r2SCAN gives Cd2ZnO3 in Cmc21 a formation energy of -1.3 eV/atom.

r²SCAN+rVV10 predicts that LiY3SiSe6S in P21 has a formation energy of -1.7 eV/atom.